With RPBE-D3//r²SCAN+rVV10, we obtain for H2S on clean tetragonal SrTiO3(001) with an outermost SrO layer (coverage 0.83 per nm², reacted: split into SH (on Sr) and H (on O), 1 S-H bond opened) (remark: not checked against measurements; the real surface's reconstruction is left out; other products may be lower) a reactive adsorption energy relative to the gas-phase molecule (negative = exothermic) of -1.94 eV. With r²SCAN on r²SCAN+rVV10 geometries, we obtain for a surface F atom (bonded to H and Al; donating an H bond to Cl; level with the adsorbate-free surface's top heavy atom) beside reacted HCl (split into Cl (on Al) and H (on F)) on AlN(0001) with 3/4 ML of F (1 ML = one per top-layer Al atom) (coverage 1.00 per nm²) (remark: the slab has an unscreened polarization field; other products may be lower) a Bader effective charge of fluorine in the ground state of -0.81 e and a Bader charge of F with the core hole (hole charge included) of -0.03 e.